First-principles data

With r2SCAN, we obtain for intermetallic Ti3W15In2 (P4/mmm) a net magnetic moment μ of 0.0 μB/atom.